Within r²SCAN, ordered Ga0.5Al0.5Sb (space group P2_1/m) is found to have a K_0 of 52 GPa.
AgSbS (space group Pnma) was studied in HSE, where its computed lowest direct band-gap energy E_dir equals 0.898 eV.
rocksalt CaSe (+1.5% [111] uniaxial strain, lateral dimensions fixed) was studied in r²SCAN, where its E_strain equals 1.544 meV per atom and its σ_uniaxial (tensile > 0) equals 1.354 GPa.
Within HSE, Zr3PdAl3Si2 (space group P-62m) is found to have a K_0 of 142 GPa.
ScSb2Se4Br (space group C2/m) was studied in r²SCAN (remark: doubtful), where its m_e* equals 0.34 m_0.
Measurements on ZrO2 (phase not stated) find a band gap of 5.7 eV (approximate). anatase-type ZrO2 (space group I41/amd) was studied in HSE, where its computed VBM–CBM gap equals 5.57 eV.
Within evGW@r2SCAN, Hg2Mg4SeTe5 (space group P3m1) (under uniaxial strain of +0.8% in the [11-20] direction) is found to have a computed VBM–CBM gap of 0.84 eV.
Within LDA, Ru2Si (space group Fm-3m) is found to have a DOS within ~0.2 eV of E_F of 1.069 states/eV per atom and an average electron speed at the Fermi level of 5.129 10⁵ m/s.
Within PET-OMAD-S (machine-learned potential), SrCuAgGeS3Se (space group P1) (external pressure of 4 GPa) is found to have a mean atomic volume of 19.7 Å³/atom.
VAl (space group Pmma) was studied in GGA-PBEsol, where its mean atomic volume equals 13.9 Å³/atom.
Within GGA-PBEsol, Sc4Co (space group I4/m) (+1% biaxial strain parallel to (100)) (remark: without LO-TO splitting) is found to have a maximum zone-center phonon frequency (no LO-TO splitting) of 239 cm⁻¹.
MgAg2SnSe4 (space group I-42m) was studied in AM05, where its mean atomic volume equals 27.0 Å³/atom.
CaCu2Sn2 (space group C2/m) was studied in MACE-MPA-0 (machine-learned potential) (remark: without LO-TO splitting), where its maximum zone-center phonon frequency (no LO-TO splitting) equals 195 cm⁻¹.
SrAg2 (space group C2/m) was studied in HSE, where its DOS within ~0.4 eV of E_F equals 0.335 states/eV per atom.
Cs3LaLu2S6 (space group Cm) was studied in GAM (remark: doubtful: it includes the strain energy of another functional's geometry), where its formation energy per atom equals -1.51 eV atom⁻¹.
Within SevenNet-l3i5 (machine-learned potential), Ru2CdAl3 (space group Cmmm) is found to have a mean atomic volume of 14.7 Å³/atom.